Relaxed structures from a DFT study of these cases:
- tricarbonyl(trimethylenemethane)ruthenium adsorbed on a full inhibitor layer of aniline (bound by aniline → aniline*; 3.3 per nm²) on amorphous HfO2 with 6.7 F per nm²
- the reaction Ru(tmm)(CO)3 → Ru(tmm)(CO)2* + CO (Ru(tmm)(CO)3 = tricarbonyl(trimethylenemethane)ruthenium) at a full inhibitor layer of aniline (bound by aniline → aniline*; 3.3 per nm²) on amorphous HfO2 with 6.7 F per nm²
- tricarbonyl(trimethylenemethane)ruthenium adsorbed on a full inhibitor layer of aniline (bound by aniline → aniline*; 3.3 per nm²), less one molecule per cell, on amorphous HfO2 with 6.7 F per nm²
- the reaction Ru(tmm)(CO)3 → Ru(tmm)(CO)2* + CO (Ru(tmm)(CO)3 = tricarbonyl(trimethylenemethane)ruthenium) at a full inhibitor layer of aniline (bound by aniline → aniline*; 3.3 per nm²), less one molecule per cell, on amorphous HfO2 with 6.7 F per nm²

They can include metastable forms and reference structures, such as a clean host or a free molecule. Learned potentials proposed many of the starting structures, and made any amorphous part.

A slab (C31F8H40Hf28N4O58Ru), relaxed in r2SCAN+rVV10 with the first 49 atoms held:
170
Lattice="11.0452 0 0 -0.3012 10.8186 0 0 0 32.5" pbc="T T F"
H 3.936 6.808 6
O 4.147 7.473 6.655
H 0.503 1.544 7.021
H 2.618 3.776 7.005
O 1.034 0.885 7.479
O 1.971 3.436 7.627
H 6.892 8.544 7.691
O 1.544 9.102 7.869
O 9.528 8.735 8.066
Hf 3.057 7.979 8.209
H 4.377 10.627 8.22
O 2.018 6.307 8.3
O 4.565 9.685 8.312
O 6.901 8.257 8.61
Hf -0.088 9.996 8.559
O 10.165 4.413 8.75
Hf 2.333 1.742 8.914
O 4.261 1.958 8.916
Hf 1.026 4.792 8.981
H 6.879 6.044 8.958
O 9.872 0.572 9.287
O 6.962 5.309 9.578
O 7.571 2.533 9.751
Hf 8.725 8.243 9.782
O 1.72 0.124 9.932
Hf 5.617 9.168 10.042
O 1.548 3.061 10.13
Hf 8.717 4.309 10.109
O 3.958 7.954 10.117
Hf 5.618 2.347 10.356
O 9.403 6.454 10.389
O 10.53 9.066 10.431
O 5.564 0.263 10.567
Hf 8.797 1.012 10.78
O 7.66 9.826 10.836
O 0.983 5.385 10.872
O 5.046 4.194 10.951
O 6.887 7.56 10.973
O 9.74 2.813 11.216
Hf 6.206 5.764 11.69
O 1.466 8.172 11.661
Hf 0.733 10.249 11.7
Hf -0.152 6.857 11.828
Hf 0.517 3.438 11.92
O 7.726 4.499 11.956
O 4.279 2.079 12.061
O 6.846 1.814 12.203
Hf 3.387 7.977 12.179
O 5.192 9.052 12.168
O 9.941 0.183 12.258
O 0.982 1.495 12.342
O 4.192 6.148 12.368
Hf 5.157 0.308 12.649
O 10.296 5.05 12.603
O 2.786 10.184 12.558
Hf 7.376 8.73 12.748
Hf 4.04 3.953 12.817
O 9.404 8.117 12.8
O 2.061 4.1 13.193
O 6.888 6.842 13.373
Hf 7.394 3.188 13.599
O 6.674 10.461 13.563
O 5.786 4.394 13.651
O 0.411 9.911 13.7
Hf 10.73 1.066 13.977
O 0.402 6.856 13.963
O -0.053 3.144 14.2
O 8.798 1.781 14.309
O 2.922 8.107 14.251
O 4.394 0.223 14.532
O 3.816 2.809 14.606
Hf 10.313 5.121 14.585
O 8.327 4.74 14.738
Hf 10.128 8.614 14.727
Hf 2.225 10.097 14.713
O 7.897 8.658 14.92
O 1.511 1.197 15.029
Hf 1.908 3.27 15.119
Hf 7.825 0.267 15.244
O 6.477 1.966 15.151
Hf 7.519 6.601 15.222
O 9.544 10.51 15.329
O 3.312 5.309 15.49
Hf 1.862 6.874 15.518
O 9.519 6.819 15.669
F 5.55 7.152 15.689
O 0.845 4.966 15.832
O 0.907 8.712 15.832
Hf 4.675 1.614 15.964
F 5.893 10.698 16.533
F 2.973 10.729 16.621
F 5.182 3.643 16.818
F 2.77 2.658 16.907
F 6.806 5.546 16.892
Hf 4.646 5.631 16.856
F 3.333 7.336 16.969
H 7.888 3.377 17.08
H 7.376 8.741 17.434
N 8.463 0.829 17.515
H -0.07 6.995 17.545
C 8.78 3.234 17.68
N 0.899 6.807 17.8
H 5.133 8.234 17.846
C 9.254 1.948 17.927
H 0.811 9.473 17.865
H 8.594 10.796 17.864
H 7.555 0.885 17.978
H 9.008 5.313 18.135
H 0.956 5.824 18.051
C 9.411 4.316 18.279
C 7.627 8.211 18.35
H 3.889 0.727 18.425
N 4.568 1.485 18.379
N 5.337 7.438 18.445
H 9.689 8.805 18.357
H 4.078 2.366 18.516
F 3.826 5.116 18.561
C 10.413 1.751 18.665
H 10.778 0.742 18.833
C 1.369 7.652 18.845
C 1.237 9.039 18.76
C 8.912 8.25 18.875
C 6.627 7.503 19.012
C 10.52 4.116 19.097
H 4.594 7.351 19.133
C 5.624 1.315 19.311
C -0.003 2.839 19.256
H 6.155 3.395 19.305
H 5.012 10.021 19.508
H -0.088 4.952 19.629
H 1.897 0.102 19.702
C 6.385 2.415 19.707
C 5.918 0.049 19.816
C 1.716 9.844 19.785
H 0.869 2.681 19.877
H 2.126 6.021 20.012
C 2.005 7.096 19.956
H 2.922 3.611 20.137
C 9.212 7.591 20.062
C 6.927 6.816 20.186
H 10.212 7.634 20.476
C 7.434 2.241 20.6
H 6.151 6.242 20.684
C 8.213 6.868 20.708
C 6.672 10.702 20.704
H 3.033 1.876 20.755
C 3.172 2.934 20.946
H 8.036 3.097 20.882
C 2.342 9.293 20.898
C 2.487 7.912 20.974
C 7.736 0.979 21.099
H 6.904 9.712 21.078
H 3.959 5.41 21.389
H 8.442 6.337 21.624
H 2.707 9.927 21.698
H 8.566 0.846 21.782
H 2.957 7.462 21.842
C 4.204 3.319 21.858
C 4.219 4.712 22.175
O 0.18 5.459 22.236
C 1.041 4.749 22.494
H 4.303 1.365 22.786
H 4.895 5.071 22.943
C 4.407 2.43 22.955
Ru 2.457 3.555 22.971
C 1.328 2.04 23.245
O 0.67 1.11 23.361
H 5.086 2.722 23.746
C 2.575 4.126 24.795
O 2.687 4.47 25.879

A slab (C31F8H40Hf28N4O58Ru), relaxed in r2SCAN+rVV10 with the first 49 atoms held:
170
Lattice="11.0452 0 0 -0.3012 10.8186 0 0 0 32.5" pbc="T T F"
H 3.936 6.808 6
O 4.147 7.473 6.655
H 0.503 1.544 7.021
H 2.618 3.776 7.005
O 1.034 0.885 7.479
O 1.971 3.436 7.627
H 6.892 8.544 7.691
O 1.544 9.102 7.869
O 9.528 8.735 8.066
Hf 3.057 7.979 8.209
H 4.377 10.627 8.22
O 2.018 6.307 8.3
O 4.565 9.685 8.312
O 6.901 8.257 8.61
Hf -0.088 9.996 8.559
O 10.165 4.413 8.75
Hf 2.333 1.742 8.914
O 4.261 1.958 8.916
Hf 1.026 4.792 8.981
H 6.879 6.044 8.958
O 9.872 0.572 9.287
O 6.962 5.309 9.578
O 7.571 2.533 9.751
Hf 8.725 8.243 9.782
O 1.72 0.124 9.932
Hf 5.617 9.168 10.042
O 1.548 3.061 10.13
Hf 8.717 4.309 10.109
O 3.958 7.954 10.117
Hf 5.618 2.347 10.356
O 9.403 6.454 10.389
O 10.53 9.066 10.431
O 5.564 0.263 10.567
Hf 8.797 1.012 10.78
O 7.66 9.826 10.836
O 0.983 5.385 10.872
O 5.046 4.194 10.951
O 6.887 7.56 10.973
O 9.74 2.813 11.216
Hf 6.206 5.764 11.69
O 1.466 8.172 11.661
Hf 0.733 10.249 11.7
Hf -0.152 6.857 11.828
Hf 0.517 3.438 11.92
O 7.726 4.499 11.956
O 4.279 2.079 12.061
O 6.846 1.814 12.203
Hf 3.387 7.977 12.179
O 5.192 9.052 12.168
O 9.942 0.184 12.259
O 0.982 1.496 12.345
O 4.192 6.148 12.368
Hf 5.158 0.309 12.648
O 10.297 5.05 12.604
O 2.783 10.184 12.558
Hf 7.376 8.727 12.747
Hf 4.042 3.953 12.815
O 9.405 8.118 12.8
O 2.061 4.101 13.193
O 6.891 6.839 13.376
Hf 7.394 3.186 13.603
O 6.674 10.46 13.555
O 5.786 4.395 13.65
O 0.408 9.913 13.702
Hf 10.731 1.067 13.98
O 0.402 6.859 13.963
O -0.051 3.145 14.204
O 8.798 1.778 14.304
O 2.925 8.107 14.251
O 4.393 0.218 14.531
O 3.818 2.807 14.599
Hf 10.316 5.122 14.585
O 8.33 4.738 14.743
Hf 10.127 8.616 14.729
Hf 2.223 10.098 14.712
O 7.898 8.659 14.918
O 1.514 1.198 15.03
O 6.471 1.96 15.139
Hf 1.911 3.273 15.116
Hf 7.824 0.261 15.236
Hf 7.524 6.598 15.227
O 9.542 10.512 15.342
O 3.317 5.303 15.491
Hf 1.866 6.876 15.518
O 9.522 6.82 15.67
F 5.553 7.143 15.691
O 0.853 4.972 15.827
O 0.909 8.715 15.831
Hf 4.672 1.611 15.959
F 5.895 10.689 16.527
F 2.972 10.731 16.623
F 5.199 3.638 16.818
F 2.803 2.652 16.894
F 6.816 5.547 16.904
Hf 4.652 5.622 16.857
F 3.338 7.329 16.967
H 7.346 8.758 17.407
N 8.373 0.955 17.474
H 7.991 3.578 17.482
H -0.06 7.034 17.547
H 7.466 1.235 17.841
C 9.34 1.938 17.83
C 8.968 3.28 17.849
N 0.905 6.828 17.801
H 5.115 8.224 17.841
H 8.593 0.082 17.95
H 0.808 9.479 17.87
H 0.95 5.845 18.047
H 10.91 0.51 18.136
C 10.614 1.549 18.221
C 7.611 8.244 18.327
H 9.661 8.876 18.314
H 3.911 0.704 18.436
N 4.572 1.478 18.391
C 9.83 4.215 18.405
N 5.334 7.436 18.445
H 4.065 2.351 18.521
H 9.513 5.25 18.475
F 3.824 5.099 18.557
C 0.43 2.494 18.758
C 1.387 7.668 18.843
C 8.898 8.31 18.843
C 1.242 9.053 18.765
C 0.023 3.813 18.899
C 6.626 7.527 19.003
H 1.42 2.197 19.071
H 4.596 7.349 19.139
C 5.632 1.338 19.322
H 6.063 3.44 19.362
H 0.676 4.517 19.4
H 5.112 10.029 19.48
H 1.866 0.114 19.722
C 6.348 2.462 19.735
C 5.985 0.076 19.798
C 1.714 9.86 19.79
C 2.041 7.116 19.945
H 2.18 6.044 19.998
C 9.216 7.669 20.037
H 2.912 3.567 20.155
C 6.942 6.861 20.185
H 10.218 7.73 20.443
C 7.419 2.315 20.607
H 6.178 6.285 20.698
C 8.232 6.94 20.697
C 6.76 10.757 20.665
H 3.009 1.852 20.836
H 7.982 3.191 20.907
C 2.356 9.313 20.895
C 3.139 2.917 20.994
C 2.522 7.934 20.962
H 7.039 9.77 21.016
C 7.785 1.056 21.07
H 3.912 5.411 21.365
H 8.474 6.425 21.619
H 8.631 0.945 21.738
H 2.715 9.948 21.697
H 3.007 7.487 21.823
C 4.135 3.341 21.928
O 0.071 5.438 22.036
C 4.136 4.746 22.189
C 0.934 4.764 22.368
H 4.198 1.427 22.938
Ru 2.345 3.616 22.96
H 4.78 5.136 22.969
C 4.296 2.498 23.066
C 1.214 2.107 23.257
O 0.56 1.177 23.389
H 4.942 2.823 23.872
C 2.379 4.271 24.758
O 2.446 4.667 25.829

A slab (C31F8H40Hf28N4O58Ru), relaxed in r2SCAN+rVV10 with the first 49 atoms held:
170
Lattice="11.0452 0 0 -0.3012 10.8186 0 0 0 32.5" pbc="T T F"
H 3.936 6.808 6
O 4.147 7.473 6.655
H 0.503 1.544 7.021
H 2.618 3.776 7.005
O 1.034 0.885 7.479
O 1.971 3.436 7.627
H 6.892 8.544 7.691
O 1.544 9.102 7.869
O 9.528 8.735 8.066
Hf 3.057 7.979 8.209
H 4.377 10.627 8.22
O 2.018 6.307 8.3
O 4.565 9.685 8.312
O 6.901 8.257 8.61
Hf -0.088 9.996 8.559
O 10.165 4.413 8.75
Hf 2.333 1.742 8.914
O 4.261 1.958 8.916
Hf 1.026 4.792 8.981
H 6.879 6.044 8.958
O 9.872 0.572 9.287
O 6.962 5.309 9.578
O 7.571 2.533 9.751
Hf 8.725 8.243 9.782
O 1.72 0.124 9.932
Hf 5.617 9.168 10.042
O 1.548 3.061 10.13
Hf 8.717 4.309 10.109
O 3.958 7.954 10.117
Hf 5.618 2.347 10.356
O 9.403 6.454 10.389
O 10.53 9.066 10.431
O 5.564 0.263 10.567
Hf 8.797 1.012 10.78
O 7.66 9.826 10.836
O 0.983 5.385 10.872
O 5.046 4.194 10.951
O 6.887 7.56 10.973
O 9.74 2.813 11.216
Hf 6.206 5.764 11.69
O 1.466 8.172 11.661
Hf 0.733 10.249 11.7
Hf -0.152 6.857 11.828
Hf 0.517 3.438 11.92
O 7.726 4.499 11.956
O 4.279 2.079 12.061
O 6.846 1.814 12.203
Hf 3.387 7.977 12.179
O 5.192 9.052 12.168
O 9.942 0.183 12.258
O 0.982 1.495 12.344
O 4.193 6.149 12.368
Hf 5.154 0.308 12.649
O 10.297 5.05 12.603
O 2.784 10.184 12.557
Hf 7.377 8.727 12.747
Hf 4.043 3.953 12.816
O 9.406 8.119 12.801
O 2.062 4.101 13.19
O 6.895 6.838 13.374
Hf 7.393 3.186 13.603
O 6.671 10.458 13.555
O 5.787 4.396 13.652
O 0.409 9.913 13.702
Hf 10.73 1.067 13.98
O 0.403 6.858 13.963
O -0.052 3.145 14.201
O 8.798 1.778 14.306
O 2.923 8.108 14.251
O 4.391 0.219 14.533
O 3.819 2.804 14.597
Hf 10.317 5.122 14.584
O 8.332 4.737 14.743
Hf 10.128 8.617 14.73
Hf 2.223 10.099 14.716
O 7.899 8.659 14.919
O 1.512 1.199 15.031
O 6.472 1.958 15.139
Hf 1.912 3.274 15.113
Hf 7.818 0.262 15.236
Hf 7.527 6.598 15.225
O 9.541 10.513 15.339
O 3.315 5.303 15.481
Hf 1.865 6.876 15.518
O 9.525 6.821 15.67
F 5.558 7.147 15.682
O 0.851 4.969 15.827
O 0.909 8.716 15.835
Hf 4.669 1.612 15.964
F 5.883 10.697 16.53
F 2.972 10.741 16.627
F 5.209 3.639 16.802
Hf 4.656 5.624 16.843
F 2.804 2.657 16.891
F 6.821 5.55 16.902
F 3.342 7.327 16.96
H 7.38 8.72 17.414
N 8.385 0.902 17.484
H 7.934 3.515 17.48
H -0.057 7.032 17.557
C 9.328 1.912 17.823
C 8.919 3.244 17.845
N 0.908 6.816 17.802
H 5.128 8.23 17.836
H 8.66 0.025 17.921
H 7.48 1.134 17.889
H 0.822 9.464 17.913
H 0.948 5.83 18.033
H 10.952 0.535 18.085
C 10.62 1.562 18.188
C 7.624 8.214 18.346
N 4.557 1.508 18.409
C 9.755 4.2 18.402
N 5.334 7.439 18.441
H 9.683 8.818 18.353
H 3.876 0.753 18.461
H 4.075 2.395 18.537
F 3.843 5.087 18.537
H 9.41 5.227 18.478
C 0.414 2.53 18.719
C 1.272 9.024 18.794
C -0.037 3.832 18.887
C 1.407 7.637 18.854
C 8.905 8.27 18.878
H 1.42 2.256 19.006
C 6.618 7.521 19.017
H 4.587 7.354 19.126
C 5.614 1.339 19.338
H 6.127 3.424 19.351
H 0.587 4.557 19.397
H 5.034 10.038 19.5
C 6.367 2.441 19.744
H 1.955 0.075 19.763
C 5.932 0.068 19.816
C 1.783 9.817 19.813
C 2.08 7.065 19.934
H 2.221 5.992 19.976
C 9.198 7.637 20.083
H 2.448 3.621 20.215
C 6.909 6.872 20.215
H 10.197 7.687 20.499
C 7.43 2.266 20.622
H 6.124 6.328 20.734
C 8.193 6.936 20.743
C 6.699 10.72 20.687
H 4.186 3.717 20.766
H 8.022 3.125 20.916
C 2.607 7.868 20.939
C 2.456 9.25 20.89
C 3.182 3.367 20.966
H 6.947 9.727 21.043
C 7.754 0.999 21.093
H 0.863 2.097 21.408
H 8.413 6.436 21.678
H 2.862 9.878 21.675
H 8.59 0.865 21.768
C 3.006 2.19 21.762
H 3.126 7.406 21.772
C 1.653 1.891 22.121
O 0.128 5.524 22.382
H 4.987 2.338 22.63
C 1.033 4.879 22.658
H 1.467 1.084 22.819
C 3.964 2.032 22.811
Ru 2.513 3.736 23.063
C 3.804 5.093 23.439
H 3.823 1.235 23.532
O 4.612 5.887 23.609
C 2.012 3.358 24.874
O 1.718 3.091 25.946

A slab (C31F8H40Hf28N4O58Ru), relaxed in r2SCAN+rVV10 with the first 49 atoms held:
170
Lattice="11.0452 0 0 -0.3012 10.8186 0 0 0 32.5" pbc="T T F"
H 3.936 6.808 6
O 4.147 7.473 6.655
H 0.503 1.544 7.021
H 2.618 3.776 7.005
O 1.034 0.885 7.479
O 1.971 3.436 7.627
H 6.892 8.544 7.691
O 1.544 9.102 7.869
O 9.528 8.735 8.066
Hf 3.057 7.979 8.209
H 4.377 10.627 8.22
O 2.018 6.307 8.3
O 4.565 9.685 8.312
O 6.901 8.257 8.61
Hf -0.088 9.996 8.559
O 10.165 4.413 8.75
Hf 2.333 1.742 8.914
O 4.261 1.958 8.916
Hf 1.026 4.792 8.981
H 6.879 6.044 8.958
O 9.872 0.572 9.287
O 6.962 5.309 9.578
O 7.571 2.533 9.751
Hf 8.725 8.243 9.782
O 1.72 0.124 9.932
Hf 5.617 9.168 10.042
O 1.548 3.061 10.13
Hf 8.717 4.309 10.109
O 3.958 7.954 10.117
Hf 5.618 2.347 10.356
O 9.403 6.454 10.389
O 10.53 9.066 10.431
O 5.564 0.263 10.567
Hf 8.797 1.012 10.78
O 7.66 9.826 10.836
O 0.983 5.385 10.872
O 5.046 4.194 10.951
O 6.887 7.56 10.973
O 9.74 2.813 11.216
Hf 6.206 5.764 11.69
O 1.466 8.172 11.661
Hf 0.733 10.249 11.7
Hf -0.152 6.857 11.828
Hf 0.517 3.438 11.92
O 7.726 4.499 11.956
O 4.279 2.079 12.061
O 6.846 1.814 12.203
Hf 3.387 7.977 12.179
O 5.192 9.052 12.168
O 9.946 0.187 12.251
O 0.987 1.499 12.342
O 4.189 6.146 12.367
Hf 5.161 0.309 12.645
O 10.297 5.051 12.606
O 2.787 10.183 12.554
Hf 4.042 3.949 12.818
O 9.397 8.116 12.791
Hf 7.368 8.723 12.752
O 2.065 4.1 13.202
O 6.87 6.84 13.389
Hf 7.395 3.191 13.605
O 5.785 4.392 13.647
O 6.676 10.464 13.553
O 0.407 9.918 13.689
Hf 10.731 1.071 13.97
O 0.397 6.864 13.963
O -0.051 3.149 14.206
O 8.799 1.782 14.3
O 2.939 8.106 14.255
O 4.4 0.221 14.529
O 3.822 2.816 14.626
Hf 10.311 5.128 14.588
O 8.323 4.743 14.745
Hf 10.121 8.608 14.711
Hf 2.223 10.097 14.702
O 7.888 8.656 14.914
O 1.507 1.199 15.03
Hf 1.911 3.271 15.127
Hf 7.823 0.268 15.233
O 6.477 1.975 15.157
Hf 7.497 6.592 15.243
O 9.547 10.505 15.315
Hf 1.867 6.89 15.525
O 3.318 5.312 15.551
O 9.506 6.822 15.665
O 0.853 4.986 15.824
F 5.521 7.126 15.753
O 0.913 8.732 15.793
Hf 4.683 1.59 15.969
F 5.918 10.702 16.519
F 2.963 10.71 16.608
F 2.762 2.625 16.921
F 5.131 3.63 16.918
F 6.758 5.501 16.887
Hf 4.619 5.616 16.946
F 3.302 7.313 17.043
H 7.175 8.666 17.334
N 8.598 0.818 17.461
H -0.119 6.936 17.461
H 9.284 0.083 17.602
H 0.178 1.363 17.671
H 7.313 3.124 17.741
N 0.867 6.913 17.732
H 0.534 9.587 17.682
C 9.19 2.075 17.788
C 10.573 2.195 17.93
C 8.366 3.177 17.99
H 4.96 8.134 18.046
H 7.811 0.628 18.082
H 1.046 5.968 18.057
H 9.511 8.958 18.145
H 3.624 1.13 18.33
C 7.503 8.223 18.271
N 4.602 1.408 18.36
C 0.059 3.38 18.426
H 1.134 3.473 18.53
C 8.903 4.341 18.519
N 5.281 7.311 18.552
C 0.835 9.208 18.649
H 4.611 2.382 18.661
F 3.718 5.064 18.694
H 8.257 5.181 18.735
C 8.793 8.409 18.744
C 10.26 4.424 18.789
C 1.134 7.851 18.781
C 6.597 7.502 19.039
C 5.283 0.594 19.313
H 10.64 5.312 19.278
H 4.621 7.154 19.309
H 3.484 9.879 19.285
H 6.908 1.972 19.582
H 0.942 0.27 19.656
C 4.405 10.223 19.743
C 0.924 10.046 19.753
C 6.468 1.034 19.894
H 2.256 2.277 19.894
C 1.631 7.384 19.996
C 9.182 7.902 19.979
H 1.898 6.337 20.098
C 6.988 6.963 20.257
H 10.177 8.086 20.358
H 1.006 4.266 20.739
C 8.275 7.167 20.728
C 2.895 2.346 20.768
H 6.271 6.412 20.846
C 4.975 9.528 20.8
C 7.05 0.311 20.929
H 3.549 1.506 20.962
C 5.717 3.988 20.978
Ru 3.873 4.384 20.987
C 1.35 9.564 20.986
C 1.73 8.233 21.093
O 6.827 3.796 21.221
H 4.487 8.637 21.171
H 7.963 0.674 21.383
C 10.238 2.014 21.384
C 6.145 9.974 21.401
C 1.693 4.298 21.575
H 8.564 6.756 21.688
H 1.403 10.225 21.842
O 9.712 2.875 21.884
C 2.47 3.143 21.865
C 4.168 5.973 21.921
H 2.087 7.843 22.038
H 6.58 9.42 22.223
H 1.428 4.97 22.383
O 4.326 6.786 22.728
C 3.513 3.372 22.835
H 4.215 2.57 23.034
H 3.309 4.03 23.672

A slab (C30F8H40Hf28N4O57Ru), relaxed in r2SCAN+rVV10 with the first 49 atoms held:
168
Lattice="11.0452 0 0 -0.3012 10.8186 0 0 0 32.5" pbc="T T F"
H 3.936 6.808 6
O 4.147 7.473 6.655
H 0.503 1.544 7.021
H 2.618 3.776 7.005
O 1.034 0.885 7.479
O 1.971 3.436 7.627
H 6.892 8.544 7.691
O 1.544 9.102 7.869
O 9.528 8.735 8.066
Hf 3.057 7.979 8.209
H 4.377 10.627 8.22
O 2.018 6.307 8.3
O 4.565 9.685 8.312
O 6.901 8.257 8.61
Hf -0.088 9.996 8.559
O 10.165 4.413 8.75
Hf 2.333 1.742 8.914
O 4.261 1.958 8.916
Hf 1.026 4.792 8.981
H 6.879 6.044 8.958
O 9.872 0.572 9.287
O 6.962 5.309 9.578
O 7.571 2.533 9.751
Hf 8.725 8.243 9.782
O 1.72 0.124 9.932
Hf 5.617 9.168 10.042
O 1.548 3.061 10.13
Hf 8.717 4.309 10.109
O 3.958 7.954 10.117
Hf 5.618 2.347 10.356
O 9.403 6.454 10.389
O 10.53 9.066 10.431
O 5.564 0.263 10.567
Hf 8.797 1.012 10.78
O 7.66 9.826 10.836
O 0.983 5.385 10.872
O 5.046 4.194 10.951
O 6.887 7.56 10.973
O 9.74 2.813 11.216
Hf 6.206 5.764 11.69
O 1.466 8.172 11.661
Hf 0.733 10.249 11.7
Hf -0.152 6.857 11.828
Hf 0.517 3.438 11.92
O 7.726 4.499 11.956
O 4.279 2.079 12.061
O 6.846 1.814 12.203
Hf 3.387 7.977 12.179
O 5.192 9.052 12.168
O 9.948 0.186 12.25
O 0.987 1.5 12.343
O 4.188 6.146 12.367
Hf 5.16 0.309 12.645
O 10.298 5.051 12.606
O 2.788 10.182 12.555
Hf 4.041 3.948 12.817
O 9.398 8.115 12.792
Hf 7.369 8.724 12.751
O 2.064 4.102 13.206
O 6.87 6.841 13.387
Hf 7.393 3.192 13.604
O 5.784 4.394 13.644
O 6.675 10.464 13.552
O 0.408 9.917 13.691
Hf 10.733 1.071 13.971
O 0.4 6.863 13.967
O -0.05 3.149 14.21
O 8.8 1.783 14.296
O 2.939 8.103 14.258
O 4.399 0.224 14.53
O 3.823 2.82 14.626
Hf 10.312 5.128 14.589
O 8.322 4.744 14.743
Hf 10.122 8.606 14.712
Hf 2.223 10.096 14.701
O 7.887 8.655 14.913
O 1.51 1.199 15.03
Hf 1.911 3.272 15.132
Hf 7.825 0.271 15.23
O 6.477 1.98 15.156
Hf 7.497 6.593 15.24
O 9.547 10.504 15.313
Hf 1.87 6.887 15.532
O 3.317 5.308 15.573
O 9.506 6.822 15.665
F 5.52 7.12 15.749
O 0.85 4.985 15.829
O 0.913 8.729 15.798
Hf 4.681 1.595 15.97
F 5.921 10.708 16.523
F 2.962 10.701 16.607
F 2.772 2.618 16.92
F 5.141 3.631 16.926
F 6.766 5.509 16.895
Hf 4.626 5.619 16.96
F 3.312 7.314 17.051
H 7.215 8.696 17.329
N 8.601 0.85 17.437
H -0.109 6.947 17.479
H 9.262 0.096 17.598
H 7.396 3.209 17.615
H 0.188 1.305 17.743
N 0.878 6.909 17.744
H 0.598 9.586 17.688
C 9.227 2.09 17.767
C 8.436 3.225 17.918
C 10.603 2.16 17.973
H 4.998 8.158 18.02
H 7.805 0.691 18.055
H 1.044 5.962 18.067
H 9.544 9 18.159
H 3.627 1.024 18.328
C 7.538 8.254 18.268
N 4.574 1.395 18.36
C 0.106 3.324 18.5
C 8.988 4.37 18.474
N 5.311 7.343 18.542
H 4.501 2.371 18.648
H 8.362 5.235 18.65
H 1.178 3.381 18.655
F 3.758 5.073 18.723
C 0.901 9.207 18.655
C 10.33 4.398 18.823
C 1.167 7.843 18.791
C 8.824 8.446 18.751
C 6.628 7.529 19.029
C 5.338 0.657 19.31
H 10.719 5.268 19.335
H 4.647 7.2 19.3
H 3.635 9.857 19.406
H 6.874 2.144 19.456
H 1.082 0.282 19.644
C 6.516 1.189 19.818
C 1.029 10.05 19.751
C 4.558 10.265 19.801
H 2.343 2.243 19.981
C 1.663 7.37 20.005
C 9.207 7.94 19.989
H 1.905 6.318 20.112
C 7.016 6.985 20.246
H 10.197 8.129 20.375
C 8.298 7.195 20.727
C 7.206 0.53 20.83
H 1.025 4.198 20.814
H 6.299 6.428 20.828
C 5.232 9.632 20.835
C 2.981 2.341 20.851
C 5.756 4.031 21.036
Ru 3.909 4.401 21.04
C 1.458 9.566 20.981
H 3.659 1.522 21.053
C 1.799 8.224 21.094
H 8.121 0.964 21.218
O 6.868 3.857 21.282
H 4.825 8.72 21.253
C 6.407 10.165 21.354
C 1.721 4.264 21.641
H 8.582 6.782 21.688
H 1.546 10.231 21.832
C 2.535 3.14 21.939
C 4.197 6.011 21.941
H 2.154 7.833 22.038
H 6.929 9.654 22.153
H 1.449 4.942 22.442
O 4.37 6.843 22.725
C 3.575 3.409 22.903
H 4.296 2.627 23.114
H 3.356 4.074 23.73
